Computed values

## α-quartz SiO2 in P3221, As on Si's site, net spin 1 μB at charge 0 and 0 μB at charge -1
HISS results
remark: one charge is never the lowest (negative U); such values missed their lab check
Franck–Condon energy EFC in final charge state 0, from the ground-state geometry of initial charge state -1: 1.70 eV
S (q = 0, from the q = -1 geometry): 44
ħω_eff, charge state q = 0, along the 0/-1 configuration coordinate: 33 meV
Franck–Condon energy EFC in final charge state -1, from the ground-state geometry of initial charge state 0: 2.00 eV
S (q = -1, from the q = 0 geometry): 47
ħω_eff, charge state q = -1, along the 0/-1 configuration coordinate: 37 meV